Computed values

Compound  Space group  System  Theory  Result
ordered Cd0.5Zn0.5Te  P-4m2, no. 115  neutral oxygen interstitial (O_i), 32-atom cell, chemical potentials of the pure elements  DFT (r2SCAN)  formation energy -0.4 eV
GaPd2Sb  Pmn2_1, no. 31  (100) surface, 7.5 Å thick  revPBE  DOS near EF (about ±0.2 eV) 0.417 states/eV per atom